When B on Si's site with added H near the interface of pseudomorphic Si0.75Ge0.25 on Si(001) (3.4 Å into the Si0.75Ge0.25 from interface 1) is calculated with TASK (remark: one site in one model; a metastable level in HSE06; the passivant doesn't stay bonded at the defect; its rebonding leaves an atom further out short of a bond; the same calculation in HSE06 missed its lab check), the transition level above valence band of Si0.75Ge0.25 (-1/-2) is 0.27 eV.
When interstitial H near the interface of HfO2/SiO2 on Si0.75Ge0.25(001) strained to Si (0.3 Å into the amorphous SiO2 from interface 4, the lower (001) face of Si0.75Ge0.25 against SiO2, bonded to 1 O at charge +1, bonded to 1 Si at charge -1) is calculated with HISS (remark: one site in one model; not converged with the cell's size; its depth differs with its charge; the same calculation in HSE06 missed its lab check), the transition level above valence band of Si0.75Ge0.25 (+1/-1) is 0.30 eV.
We ran HSE06 hybrid DFT on a Si dangling bond (backed by three Si, a centre of the Pb family) with added O near the interface of SiO₂ on fully strained Si₀.₇₅Ge₀.₂₅(110) (a_∥ = a_Si) (0.8 Å into the Si0.75Ge0.25 from interface 2) (remark: one site in one model; a lower structure may be missing; the passivant also bonds to other atoms; the defect moves or rebonds away from this site; this method missed its lab check) and found that its transition level above valence band of Si0.75Ge0.25 (+1/0) is 0.32 eV.